DFT (LDA) run on Pb2SSe (space group P4/nmm, no. 129) finished: volume = 26.1 Å³ per atom
r2SCAN+D3(BJ) run on W4S5Se3 (space group Pm, no. 6), +3% biaxial strain in the (001) plane finished: longest distance from Se to its first shell of neighbours = 2.553 Å, strain normal to the (001) plane = -1.158 %
DFT-PBE run on Zr3Si3N8 (space group R-3m) finished: density = 4.976 g/cm³, mean distance to the nearest neighbour = 1.907 Å, lattice constant a = 6.060 Å, lattice constant c = 14.79 Å, mean distance from the Zr site to its 6 nearest neighbours = 2.182 Å
HSE06@PBE run on rutile GeO2 (space group P4_2/mnm, no. 136), started as rutile finished: calculated band gap = 3.15 eV; vs experiment: optical gap 5.35 eV (rutile, direct-allowed transition)
GLLB-SC run on SnS, ultrathin sheet (remark: doubtful) finished: electron effective mass = 0.18 electron masses
DFT (LDA) run on Sc2InAlO6 (space group R3, no. 146), +2% biaxial strain in the (0001) plane, other dimensions held finished: calculated smallest direct gap = 2.996 eV
DFT-PBEsol run on SrTiO3 (space group R3m, no. 160), on the lattice of BaTiO3 finished: lowest optical phonon at the zone centre (negative if imaginary) = 97.05 cm⁻¹, mean electronic relative permittivity = 5.642, long-wavelength refractive index (mean over directions) = 2.375, birefringence (extraordinary less ordinary index) = -0.111; vs experiment: unstrained SrTiO3 (Pm-3m): electronic permittivity 6.1 (from refractive index squared); unstrained SrTiO3 (cubic, Pm-3m): refractive index 2.41 (298 K); unstrained SrTiO3 (phase not stated): size of the birefringence 0.0024 (single crystal, fully 18O-substituted, approximate low-temperature maximum, under 1.40 kV/cm along [110], rotating analyzer)
DFT-PBEsol run on KLiH2S2 (space group P-4m2, no. 115), at 16 GPa finished: hole mass (harmonic mean over directions) = 0.910 m_e
AM05 run on VReS4, ultrathin sheet, -1% biaxial strain in its plane (remark: doubtful) finished: electron effective mass = 0.63 electron masses
DFT-PBE run on RhCo3 (space group Pmm2, no. 25), +1.5% uniaxial strain along [001] finished: volume = 11.9 Å³ per atom
DFT-HSE06 run on TiSnS4 (space group I-4m2, no. 119), at 4.5 GPa finished: calculated smallest direct gap = 1.280 eV
DFT-PBEsol run on alpha-quartz SiO2, +1% uniaxial strain along [0001] finished: energy relative to the unstrained cell = 0.273 meV/atom, uniaxial stress, positive in tension = 0.911 GPa
PET-OMat-S (machine-learned potential) run on Ta2NbN3 (space group P63/mmc) (remark: without LO-TO splitting) finished: highest zone-center phonon = 541 cm⁻¹
DFT-PBEsol run on La2O3 (space group P-4m2) finished: shear modulus (Hill average) = 38.90 GPa, Young's modulus (Hill average) = 103.0 GPa, elastic constant C11 = 168.8 GPa, elastic constant C12 = 75.86 GPa, elastic constant C13 = 56.36 GPa
DFT-PBE run on ZrPtS2Se2, ultrathin sheet, +1.6% biaxial strain in its plane (remark: doubtful: the k-points may have missed a band edge, or a crossing of bands) finished: electron effective mass = 0.43 electron masses
MACE-MPA-0 (machine-learned potential) run on Ba4Al2TaNbO12 (space group I4/mmm) finished: elastic constant C44 = 111.3 GPa
DFT (LDA) run on YSc2GaN4 (space group C2/m, no. 12) finished: formation energy = -1.90 eV per atom
PET-OMAD-S (machine-learned potential) run on HfZrMo4N6 (space group P312, no. 149) (remark: without LO-TO splitting) finished: highest zone-center phonon = 583 cm⁻¹
AM05 run on WMo (space group Cmmm, no. 65), +0.8% uniaxial strain along [001] finished: volume = 15.6 Å³ per atom
DFT-PBE run on InGa3O6 (space group Cm, no. 8), -3% biaxial strain in the (010) plane, other dimensions held finished: mean distance to the nearest neighbour = 1.879 Å, shortest distance from Ga to its first shell of neighbours = 1.823 Å, longest distance from Ga to its first shell of neighbours = 2.106 Å
DFT-HSE06 run on AuVO2 (space group R-3m, no. 166), spins ferromagnetic finished: magnetic moment = 0.27 μB per atom
DFT-r2SCAN run on NbNiAl2 (space group I-4m2, no. 119), +3% biaxial strain in the (001) plane finished: calculated band gap = 0.00 eV
PBEsol+U run on BaSrMn2O6 (space group P-6m2, no. 187), no spin (remark: doubtful: it includes the strain energy of another functional's geometry) finished: energy relative to the ferromagnetic start = 1905 meV per Mn atom
MACE-MPA-0 (machine-learned potential) run on ScSn3As4 (space group Pm-3m) finished: volume = 23.4 Å³ per atom
DFT-PBEsol run on Ca2Ni6P5 (space group I4/mmm, no. 139), at 2 GPa finished: change in volume = -1.330 %
DFT-PBEsol run on HfWN2 (space group P-3m1, no. 164) finished: density = 15.16 g/cm³, mean distance to the nearest neighbour = 2.206 Å
DFT-PBE run on CoAl (space group R-3m), -1.5% uniaxial strain along [11-20] finished: magnetic moment = 0.32 μB per atom
DFT-PBE run on Ga3AlN2P2 (space group Cmm2, no. 35), +3.6% biaxial strain in the (001) plane finished: energy relative to the unstrained cell = 20.33 meV/atom, mean in-plane stress, positive in tension = 5.455 GPa
MACE-MPA-0+D3(BJ) (machine-learned potential) run on Zn2GeSnO6 (space group R3, no. 146) finished: shear modulus (Hill average) = 49.56 GPa, Young's modulus (Hill average) = 134.9 GPa, elastic constant C11 = 300.1 GPa, elastic constant C12 = 146.7 GPa, elastic constant C13 = 92.43 GPa, elastic constant C33 = 226.2 GPa
DFT-PBE run on KNbO3 (space group P4mm, no. 99) finished: lattice constant a = 3.994 Å, lattice constant c = 4.209 Å, density = 4.452 g/cm³, mean distance to the nearest neighbour = 2.099 Å, shortest distance from Nb to its first shell of neighbours = 1.837 Å, longest distance from Nb to its first shell of neighbours = 2.008 Å; vs experiment: a = 3.996, c = 4.063 Å (tetragonal perovskite, powder neutron diffraction); KNbO3 (Amm2): density 4.64 g/cm³ (298 K)
DFT-PBEsol run on ScTiO3 (space group R3m, no. 160) finished: volume = 11.8 Å³ per atom
DFT-PBEsol run on HgZnSeTe (space group P3m1, no. 156) finished: volume = 28.3 Å³ per atom